DFT results

Task: estimate the PET-OMat-S (machine-learned potential) result for Hf$_4$ZnIn$_3$ (I4/mmm).
Answer: lowest ω$_{opt}$(Γ) (< 0 if imaginary) 76.95 1/cm

Q: What does PET-OMAD-S (machine-learned potential) give for Sr$_2$IrPt$_3$In$_4$ (P$\bar{4}$m2)?
A: The lowest ω$_{opt}$(Γ) (< 0 if imaginary) is 20.61 1/cm.

Task: estimate the GGA-PBEsol result for β-BeO (+1% equibiaxial strain in (001), other strain components zero).
Answer: lowest ω$_{opt}$(Γ) (< 0 if imaginary) 186.8 1/cm, mean high-frequency relative permittivity 3.047, n$_{avg}$ (long-wavelength limit, mean over directions) 1.746 and Δn (n$_e$ − n$_o$) -0.018
Measurements on unstrained BeO (P63mc) find an electronic permittivity of 2.9 (square of refractive index) and a size of the birefringence of 0.014 (single crystal). Measurements on unstrained BeO (hexagonal, P63mc) find a refractive index of 1.719 (293 K).

Task: estimate the GGA-PBEsol result for NaCl ((110) plane strained biaxially by +2.25%).
Answer: lowest ω$_{opt}$(Γ) (< 0 if imaginary) 136.2 1/cm, mean high-frequency relative permittivity 2.543 and n$_{avg}$ (long-wavelength limit, mean over directions) 1.595
Measurements on unstrained NaCl (NaCl structure, Fm-3m) find an electronic permittivity of 2.25 (square of refractive index). Measurements on unstrained NaCl (halite, Fm-3m) find a refractive index of 1.49 (at 10600 nm).